ordered In2Sn0.5Ge0.5Se4 [R3m] | r²SCAN+rVV10 | Pugh's ratio B/G 11.4
LaPtGaAl2 [I4mm] | r2SCAN | principal component of the electric field gradient at the platinum site -3.68 ×10²¹ V/m² | platinum electric field gradient (EFG) asymmetry parameter 0.00
MoNiAsO [Pmmn] | r2SCAN | N_4d(EF) of Mo in states/(eV·Mo atom) 0.79 | N_3d(EF) of Ni in states/(eV·Ni atom) 0.45 | N_4s(EF) of As in states/(eV·As atom) 0.042 | N_4p(EF) of As in states/(eV·As atom) 0.17 | N_2p(EF) of O in states/(eV·O atom) 0.077
Pd7AuSe2 [I4/mmm], 197Au nuclear gamma resonance (NGR) spectrum | r2SCAN | gold quadrupole splitting Δ 0.09 mm/s | principal component of the electric field gradient at the gold site 0.87 ×10²¹ V/m² | gold electric field gradient (EFG) asymmetry parameter 0.00
BaAg2SiSeS3 [P1] | r2SCAN | one-dimensional r.m.s. amplitude of vibration of silver atoms at 298 K 0.178 Å | one-dimensional r.m.s. amplitude of vibration of barium atoms at 298 K 0.118 Å | one-dimensional r.m.s. amplitude of vibration of silicon atoms at 298 K 0.098 Å | one-dimensional r.m.s. amplitude of vibration of selenium atoms at 298 K 0.111 Å | one-dimensional r.m.s. amplitude of vibration of sulfur atoms at 298 K 0.114 Å
Ca2CrN2 [C2/m] | r2SCAN | AFM ordering temperature (TN) 69 K | Weiss temperature -122 K | lowest spin-wave speed c_min 26 km s⁻¹
γ-Mg2GeO4, neutral germanium vacancy, Ge-rich | r2SCAN | formation enthalpy 11.58 eV
Ga on Cd2SeTe(001) | r²SCAN with HSE06 band edges (remark: this method failed a lab check: a barrier's change between two contacts on one III–V crystal; this method failed a lab check: a barrier's change between two nitrides or other such compounds on Si or Ge) | n-type barrier height -0.09 eV
PbSe(110)/Si3Ge(112) [diamond structure (110)] heterojunction | r²SCAN+rVV10 with HSE06 band edges (remark: this method missed its lab check) | ΔEv (PbSe relative to Si3Ge) -0.16 eV | ΔEc (PbSe relative to Si3Ge) -0.83 eV
Ba3Si4P6 [P21/m] | r²SCAN + SOC (remark: The undoped crystal's own electrons and holes change the coefficient by 10 μV/K or more up to 10¹⁹ per cm³ at 900 K, and the second set's often at heavier doping and lower temperature too. Those values hang on the gap, and on giving electrons and holes the same relaxation time. r2SCAN usually makes a gap too narrow. HSE06 gives these bands a gap of 1.08 eV) | thermopower of the undoped material at 300 K assuming DOS-proportional scattering 30 uV/K
Bi2MgSnO6 [R3] | r2SCAN | rms displacement of Bi along c at 298 K 0.074 Å | rms vibrational amplitude of bismuth in a direction perpendicular to c at 298 K 0.086 Å | rms displacement of Mg along c at 298 K 0.080 Å | rms vibrational amplitude of magnesium in a direction perpendicular to c at 298 K 0.079 Å | rms displacement of Sn along c at 298 K 0.067 Å | rms vibrational amplitude of tin in a direction perpendicular to c at 298 K 0.066 Å
Sr2RhSi [Amm2] | r2SCAN | fraction of daylight transmitted by a 10-nm-thick film 34 %
ordered Hf0.5Zr0.5O2 [P-1], antisite hafnium on the zirconium sublattice, at the chemical potential limit most favorable to the defect | r²SCAN with HSE06 band edges (remark: further charges may be stable) | energy of formation for net charge 0 with the electron chemical potential at the VBM 0.00 eV
BiPO4(0001)/Sb2TeSe2(0001) junction | r²SCAN+rVV10 | interfacial dipole shift 0.58 eV
LiC5N2H3O4(H2O) homobilayer | r²SCAN+rVV10 | W_sep 0.403 J m⁻² | shear stiffness per unit area 20.5 GPa/nm | interlayer gap between outermost atomic planes -0.059 Å
Be2Sn2AsP3 [C2] | HSE06 + SOC | conductivity-to-relaxation-time ratio (undoped, most conductive direction, 900 K) 0.0013 ×10¹⁸ per Ω m s | undoped electrical conductivity normalised by relaxation time τ (second principal axis, 900 K) 0.0012 ×10¹⁸ per Ω m s | smallest principal value of intrinsic σ/τ at 900 K 0.00048 ×10¹⁸ per Ω m s
Cu2MnSb [P4/mmm] | r²SCAN + SOC | m_orb(Mn) for M ∥ c 0.023 μ_B | orbital moment of Mn for a-axis magnetisation 0.016 μ_B
VNiPt2 [I4/mmm] | r2SCAN | principal component of the electric field gradient at the platinum site 5.48 ×10²¹ V/m² | platinum electric field gradient (EFG) asymmetry parameter 0.03
MoPt3Zn2 [P4/mmm] | r2SCAN | principal component of the electric field gradient at the molybdenum site 0.34 ×10²¹ V/m² | molybdenum electric field gradient (EFG) asymmetry parameter 0.00 | unsigned quadrupole coupling constant (QCC) of Mo 0.182 MHz | highest NQR transition frequency for Mo 0.055 MHz
ScCo2IrB [P4/mmm] | r2SCAN | cobalt electric field gradient (EFG) asymmetry parameter 0.19
ScAg2Au [Pmmn] | r2SCAN | principal component of the electric field gradient at the gold site -13.9 ×10²¹ V/m² | gold electric field gradient (EFG) asymmetry parameter 0.28 | unsigned quadrupole coupling constant (QCC) of Au 183 MHz | highest NQR transition frequency for Au 92.9 MHz
TiN(001) on KCl(001) (rock salt structure) | r²SCAN+rVV10 | interfacial distance 3.07 Å
Al0.9Ba0.1O1.05N0.26/4H-SiC heterojunction | r2SCAN (remark: a learned potential made the glass) | density of the dielectric 3.263 g/cc | electronic dielectric constant of the gate insulator 3.023
Ca3CoGa3Ge2 [P-62m] | r2SCAN | principal component of the electric field gradient at the germanium site -17.2 ×10²¹ V/m² | germanium electric field gradient (EFG) asymmetry parameter 0.07 | unsigned quadrupole coupling constant (QCC) of Ge 81.7 MHz | highest NQR transition frequency for Ge 13.6 MHz
Ni3Pd5 [Cmmm] | r2SCAN | product of resistivity and electron mean free path along the least favourable axis 11.4 ×10⁻¹⁶ Ω m² | spin polarization of the current 53 %
HfZr2NiIr2Ga3 [Amm2] | r2SCAN | principal component of the electric field gradient at the hafnium site 17.8 ×10²¹ V/m² | hafnium electric field gradient (EFG) asymmetry parameter 0.32 | unsigned quadrupole coupling constant (QCC) of Hf 1452 MHz | highest NQR transition frequency for Hf 308 MHz
NiRh3Pt4 [C2/m] | r²SCAN + SOC | μ_orb of Ni (spins ∥ [1 0 −0.19]) 0.055 μ_B | μ_orb of Ni (spins ∥ [0.04 0 1]) 0.023 μ_B
single-layer PbI2 in contact with Tl(0001) | r²SCAN+rVV10 with HSE06 band edges (remark: this method failed a lab check: a barrier's change between two contacts, against spectra) | n-type barrier height -0.546 eV
Bi3Al5O12 [Ia-3d], substitutional tin impurity at the bismuth site, at the chemical potential limit most favorable to the defect | r²SCAN with HSE06 band edges | energy of formation for net charge +1 with the electron chemical potential at the VBM -0.41 eV
CsLiOsCl6 [P312] | r²SCAN+rVV10 | unsigned quadrupole coupling constant (QCC) of Li 0.017 MHz | principal component of the electric field gradient at the osmium site -40.3 ×10²¹ V/m² | osmium electric field gradient (EFG) asymmetry parameter 0.00 | unsigned quadrupole coupling constant (QCC) of Os 839 MHz | highest NQR transition frequency for Os 419 MHz
LaAuInGa2 [Imm2] | r2SCAN | unsigned quadrupole coupling constant (QCC) of Au 66.0 MHz | highest NQR transition frequency for Au 34.1 MHz
TiIrCuZn [I-4m2] | r2SCAN | unsigned quadrupole coupling constant (QCC) of Ir 307 MHz | highest NQR transition frequency for Ir 154 MHz